Calculated properties

At the LDA level, CaAg2Ga3 intermetallic [P6/mmm, #191] (remark: doubtful: it includes the strain energy of another functional's geometry) shows a formation energy of -0.31 eV/atom.
At the GW (G0W0 from r²SCAN) level, C4H5AsO4S [P-1, #2] shows a calculated smallest direct gap of 4.874 eV.
According to PBEsol, Ti3NbCN2 [Imm2, #44] (on the lattice of Hf3NbCN2) has a density of states within about 0.2 eV of the Fermi level of 0.637 states/eV per atom.
According to HSE06, CoAl2SO8 [Cmmm, #65] has a volume of 8.3 Å³/atom.
At the PET-OMat-S (machine-learned potential) level, Co4NiAl3 intermetallic [P4mm, #99] (+3.38% shear strain between [001] and [100]) shows an energy relative to the unstrained cell of 5.017 meV/atom and a shear stress of 3.966 GPa.
According to r2SCAN, GaAl4N2As3 [I-4m2, #119] has an elastic constant C33 of 148.3 GPa, an elastic constant C44 of 69.10 GPa, a Poisson's ratio (Hill average) of 0.267, a Vickers hardness (empirical estimate) of 9.022 GPa, a longitudinal speed of sound in a polycrystal of 6.717 km/s and a transverse speed of sound in a polycrystal of 3.788 km/s.
According to PBEsol, K2SrCd2Te4 [C2/m] (-2.4% biaxial strain in the (010) plane) has an energy relative to the unstrained cell of 5.421 meV/atom and a mean in-plane stress, positive in tension of -0.978 GPa.
At the PET-OMat-S (machine-learned potential) level, Fe2PtAl3 intermetallic [P4/mmm, #123] shows a shear modulus (Hill average) of 89.02 GPa, a Young's modulus (Hill average) of 228.4 GPa, an elastic constant C11 of 241.8 GPa, an elastic constant C12 of 151.1 GPa, an elastic constant C13 of 124.0 GPa and an elastic constant C33 of 296.4 GPa.